Computed values

* TiTa2Mo3 (P4/mmm), (110) surface, 9.0 Å film: DFT (r2SCAN) density of states within about 0.2 eV of the Fermi level 0.985 states/eV per atom
* triclinic Ag8Cu (P-1): DFT (PBEsol) density of states within about 0.2 eV of the Fermi level 0.253 states/eV per atom
* orthorhombic Nb2Co3Ag (010) (Ama2), thickness t = 4.1 Å: DFT (PBEsol) density of states within about 0.2 eV of the Fermi level 1.249 states/eV per atom, spin polarisation near the Fermi level -13.19 %, largest spin moment on one atom 1.284 μB
* monoclinic Au3Sn2Sb2 (C2/m): hybrid DFT (HSE06) density of states within about 0.2 eV of the Fermi level 0.353 states/eV per atom
* tetragonal Ti4FeRh (110) (P4/mmm), thickness t = 8.5 Å: DFT (r2SCAN) density of states within about 0.2 eV of the Fermi level 0.992 states/eV per atom
* Ba2CoN2, (001) film, about 13 Å thick (on the ordered crystal's own axes), with O for the outermost N: PBEsol+SOC density of states within about 0.2 eV of the Fermi level 0.208 states/eV per atom, largest spin moment on one atom 1.525 μB, largest orbital moment on one atom, in size 0.044 μB
* tetragonal Ti2Ta5 (100) (I4/mmm), thickness t = 8.2 Å: BEEF-vdW density of states within about 0.2 eV of the Fermi level 1.226 states/eV per atom
* tetragonal FeNi5 (110) (P4/mmm), thickness t = 5.2 Å: DFT-LDA density of states within about 0.2 eV of the Fermi level 1.560 states/eV per atom, spin polarisation near the Fermi level -65.04 %, largest spin moment on one atom 3.011 μB
* orthorhombic SrNi2Si (100) (Pmmn), thickness t = 7.9 Å: HSE12s (remark: doubtful) density of states within about 0.2 eV of the Fermi level 0.360 states/eV per atom
* tetragonal MgMnCu2S4 (100) (I-42m), thickness t = 13.3 Å: hybrid DFT (HSE06) density of states within about 0.2 eV of the Fermi level 0.184 states/eV per atom, spin polarisation near the Fermi level 100 %, largest spin moment on one atom 4.268 μB
* orthorhombic Pt4Pd5Zn (110) (Pmmm), thickness t = 9.0 Å: hybrid DFT (HSE06) density of states within about 0.2 eV of the Fermi level 0.814 states/eV per atom
* tetragonal Sc3HfCu2 (P4/mmm): vdW-DF density of states within about 0.2 eV of the Fermi level 0.935 states/eV per atom
* IrPdGe2 (Pmn21), (100) surface, 5.4 Å film: DFT (PBEsol) density of states within about 0.2 eV of the Fermi level 0.421 states/eV per atom
* ScMoO2 (R-3m), (11-20) surface, 10.6 Å film: GAM (remark: doubtful: the cells may differ in a second way, such as a distortion that only some of them made, so their differences needn't come from the stated change) density of states within about 0.2 eV of the Fermi level 0.445 states/eV per atom
* trigonal SrCaNi3 (11-20) (P3m1), thickness t = 6.0 Å: DFT (r2SCAN) density of states within about 0.2 eV of the Fermi level 0.768 states/eV per atom, spin polarisation near the Fermi level -29.74 %, largest spin moment on one atom 0.621 μB
* rhombohedral ZrTa2WC4 (11-20) (R3m), thickness t = 7.9 Å: hybrid DFT (HSE06) density of states within about 0.2 eV of the Fermi level 0.299 states/eV per atom